Computed values

rev-vdW-DF2//r2SCAN+rVV10 run on β-Si₃N₄(0001) slab capped with 6.0 NH₂/nm² and 6.0 NH/nm², etch step (*N)2(*NH)Si(OCH3) + H2O(g) → (*N)2Si(OCH3)(OH)···*NH2 (H2O adding across the Si-N back bond (to *NH)), 1.50 nm² cell (remark: not checked against measurements) finished: pre-reaction adsorption energy (negative = favorable) = -0.48 eV, E(product) − E(separated reactants) = 0.81 eV
ωB97X-D3(BJ) run on product complex of the gas-phase protolysis Ir(EtCp)(cod) + N2H4 → Ir(NH2NH)(cod) + EtCpH, singlet; EtCpH: 1-ethylcyclopentadiene, cod: 1,5-cyclooctadiene finished: r_Ir–C (bond cleaved in the reaction) = 2.16 Å, Mayer bond order for the iridium–carbon bond that undergoes cleavage in the reaction = 1.33, r_H–N (bond cleaved in the reaction) = 2.63 Å, Mayer bond order for the hydrogen–nitrogen bond that undergoes cleavage in the reaction = 0.00, Ir–N distance (bond formed in the reaction) = 2.05 Å, MBO(Ir–N) for the bond formed during the reaction = 1.22
r2SCAN+rVV10 run on Si₀.₅Ge₀.₅(100)-(2×1) bearing one H on each dimer atom, following adsorption of 3.3 HF per square nanometre, removal of one surface atom as SiF3(g), 1.23 nm² cell (remark: not checked against measurements; a rebuilt layer, which a real surface needn't reach; an upper bound; one random arrangement of the alloy) finished: E_removal (easiest site found, any ligands from the surface) = 3.08 eV
scalar-relativistic ωB97M-V run on single gas-phase pair of neutral Mo and Te atoms, lowest electronic state found, classical scattering by the repulsive part of the potential, by centre-of-mass energy (remark: not checked against measurements) finished: momentum-transfer cross section at 100 eV = 5.57 Å², momentum-transfer cross section at 300 eV = 3.49 Å², momentum-transfer cross section at 1000 eV = 1.91 Å², momentum-transfer cross section at 3000 eV = 1.04 Å²
one-shot HSE06 on r2SCAN+rVV10 orbitals and geometries run on substrate-free ZrO₂ film 2 cation layers thick, cut parallel to the (111) plane of the cubic Fm-3m crystal, bare, held to its symmetry (remark: not checked against measurements; keeps its phase only while its symmetry is held; the k-mesh can miss a band edge) finished: average bulk-based EA of the two surfaces = 2.65 eV
ωB97X-D3(BJ) run on gaseous LaFCl2⁺, doublet, cation of: dichlorofluorolanthanum finished: harmonic vibrational wavenumber (mode 1 of 6, in increasing order) = 67 cm^-1, harmonic vibrational wavenumber (mode 2 of 6, in increasing order) = 84 cm^-1, harmonic vibrational wavenumber (mode 3 of 6, in increasing order) = 218 cm^-1, harmonic vibrational wavenumber (mode 4 of 6, in increasing order) = 235 cm^-1, harmonic vibrational wavenumber (mode 5 of 6, in increasing order) = 338 cm^-1, harmonic vibrational wavenumber (mode 6 of 6, in increasing order) = 606 cm^-1
r2SCAN with a full core hole run on a-In-Zn-O (cation ratio In:Zn = 1:1), O atom (neighbours In at 2.01 Å (which has 5 O), In at 2.12 Å (5 O), In at 2.12 Å (6 O)), defect-free, quenched sample 4, 1 eV broadening, energy scale calibrated to ZnO's measured peak (remark: such values missed their lab check; a learned potential made the glass) finished: onset energy of the oxygen K-edge NEXAFS spectrum at the 0.25 Mb level = 531.41 eV, spectral centroid Ec of the oxygen K-edge absorption in the range 528 to 548 eV = 538.15 eV, position of the 1st of 3 absorption peaks at the O K edge = 533.1 eV, E_peak (O K-edge XAS, 2nd of 3 peaks) = 537.8 eV, energy of the 3rd of 3 peaks in the O K-edge XAS spectrum = 542.0 eV
RPBE on rescaled r2SCAN geometries run on Cu (space group Fm3̄m), Cl hopping between interstitial positions (remark: not checked against measurements; the small cell strains the interstitial, raising its energy; the small cell strains the saddle, raising its energy) finished: migration energy for three-dimensional diffusion excluding zero-point energy = 0.20 eV, Em for 3D diffusion (incl. r2SCAN ZPE) = 0.20 eV
r²SCAN run on interstitial H in the near-interface region of the Al₂O₃/GaN(0001) system, 3.7 Å into the amorphous Al2O3 from interface 1, the Ga face, (0001), of GaN against Al2O3, bonded to 1 O at charge +1, bonded to 2 Al at charge -1, Fermi level at the VBM of GaN, against H2 molecules (remark: one site in one model; its depth differs with its charge; not checked against measurements) finished: formation energy of the defect with charge q = +1 = -1.56 eV
PBE0-D3(BJ) run on gaseous Pd(C5Me5)2 (remark: a ground state's spin is unsure) finished: energy of the triplet relative to the singlet = 11.9 kJ mol⁻¹
HSE06 on r2SCAN geometries run on amorphous In-Ga-Zn oxide (In:Ga:Zn = 1:1:4), Zn atom (bonded to 4 O; 2.84 Å from the defect) at an O vacancy (charge 0; the missing O was bonded to 1 Ga and 3 Zn; nearest metals Zn at 1.5 Å, Ga at 1.6 Å, Zn at 2.2 Å, Zn at 2.6 Å and Zn at 2.8 Å) (remark: such values missed their lab check; a learned potential made the glass; includes a lasting rearrangement of the glass) finished: nuclear quadrupole coupling constant C_Q of ⁶⁷Zn = 53.4 MHz
ωB97M-V/SMD//B3LYP-D4 run on the first transition state in the aqueous cleavage of the Si-N bond of Si(NH2)2-NH in the ring Si(NH2)2NH(SiH2NH)2 (a cluster model of silicon nitride) by HF with H3O⁺, 3 further explicit waters, etchant at 1 mol/L, its parts already together, associative path; at this point: Si-F forms finished: Wiberg bond index (WBI) for the Si-N bond to the departing group = 0.91, IAO net charge q(Si) of the central atom = 1.78 e, IAO partial charge of the leaving nitrogen atom = -1.17 e, Wiberg bond order (WBO) of the forming silicon–fluorine bond = 0.12
r2SCAN+rVV10 with PBEsol's Born charges and ε∞ run on perovskite BaSnO3, (111) film at -2% biaxial strain, space group R-3m, pseudocubic axes a ≤ b ≤ c, single domain at 0 K and fixed strain (remark: not checked against measurements) finished: effective dielectric constant perpendicular to the film plane over a ±1 MV/cm field range = 18.4, induced OOP polarization at a bias field of 1 MV/cm = 1.54 μC/cm², dielectric energy storage density under a field of 1 MV/cm perpendicular to the film = 0.77 J/cm³
r2SCAN+rVV10 run on bare Mo(110), MoCl5 adsorbed on a full inhibitor layer of benzenethiol (bound by PhSH → C6H5* + S* + ½ H2; 2.0 per nm²), 1.54 nm² cell (remark: not checked against measurements) finished: molecular adsorption energy, E(surface + molecule) − E(surface) − E(molecule) = -2.83 eV
PBE0-D3(BJ) run on gaseous Al(CH3CH(CH2)CH3)2(CH3) finished: permanent dipole moment = 0.16 D, ε_HOMO = -6.89 eV, calculated HOMO-LUMO gap (E_LUMO − E_HOMO) = 6.51 eV, ZPVE = 727.8 kJ mol⁻¹, standard molar entropy S°_m(298 K) = 517 J/(mol K)
r²SCAN run on 4H-SiC, complex of an interstitial H atom and a C antisite on the Si site, 4H polytype, charge +1, Cs symmetry, local vibrational mode: the 6th highest of 6, mostly of atoms other than the defect's H and C, in a phonon gap finished: E_kin(atom)/E_kin(mode) for C at 1.53 Å from the defect's C (higher ratio of 2 such atoms) = 0.43, fractional contribution to the mode kinetic energy from one C neighbor 1.54 Å from the defect's C = 0.19, mode KE fraction on a C neighbor at 1.53 Å from the defect C (lower value of 2 such neighbors) = 0.07, mode kinetic energy fraction on the defect H = 0.03
r2SCAN+rVV10 run on polar orthorhombic ZrO₂ (space group 29) with cation-site Mg at 9.38% and compensating O vacancies on 4.69% of the O sublattice, stress-free, one quasi-random Zr29Mg3O61 cell, uniform polarization reversal with oxygen crossing the cation planes, through Pbcm (remark: a more distorted form of the stress-free polar phase is lower) finished: anion switching displacement relative to the cations (mean) = 0.809 Å, effective charge per anion over the polarisation reversal path = -1.99 e
HSE06 (relaxed in HSE06) run on V_O containing one H in amorphous In_4Ga_2Zn_3O_x, 17 sampled sites that can trap electrons, Fermi level at the conduction band minimum (remark: a learned potential made the glass; not checked against measurements) finished: fraction of sites with thermodynamically stable charge state +1 = 100 %
r2SCAN+rVV10//rev-vdW-DF2 run on EtCpH on Ru(101̄1), EtCpH: 1-ethylcyclopentadiene (remark: the same calculation in rev-vdW-DF2 missed its lab check on binding energies) finished: G_ads (harmonic), 10 Pa, 200 °C = -1.97 eV, G_ads (harmonic), 10 Pa, 300 °C = -1.66 eV, G_ads (harmonic), 10 Pa, 400 °C = -1.36 eV
RPBE//rev-vdW-DF2 run on (101)-oriented TiSi surface (space group Pnma), outer planes as cut: Ti/Ti/TiSi/Si at depths of 0.0/0.4/1.4/1.8 Å, axes: 6.5 × 3.6 × 5.0 Å (remark: not checked against measurements) finished: surface formation energy (at mid-range chemical potentials) = 2.6 J m⁻²
r2SCAN-D4//ωB97X-D3(BJ) run on gaseous BMe(OH), name: hydroxo(methyl)boron (remark: not checked against measurements) finished: vertical IP = 7.82 eV, first adiabatic ionization energy = 6.30 eV, electron affinity (adiabatic) = -0.05 eV, anion vertical electron detachment energy (VEDE) = 0.18 eV
LAK run on LaPdGa₆ (space group P4/mmm), r2SCAN structure finished: ballistic conductance per unit area across the (001) plane = 0.264 ×10¹⁵ S/m², ballistic conductance per unit area across the (100) plane = 0.472 ×10¹⁵ S/m², ballistic conductance per unit area across the (110) plane = 0.445 ×10¹⁵ S/m², ballistic conductance per unit area across the (101) plane = 0.444 ×10¹⁵ S/m², ballistic conductance per unit area across the (111) plane = 0.431 ×10¹⁵ S/m²
HSE06 on r2SCAN+rVV10 geometries run on wurtzite-type GaN with yttrium substituted on 16.7% of the cation sites, (0001) film at -2% biaxial strain, one quasi-random Ga40Y8N48 cell, lowest unconstrained path found for polarization reversal in 48 formula units (remark: not checked against measurements) finished: energy barrier for polarization reversal = 88.0 meV per formula unit
HSE06 run on zircon-type ZrSiO₄, N dopant on an O site, in its lowest form at each charge (remark: not checked against measurements) finished: relaxation volume in charge state 0 = 2.7 Å³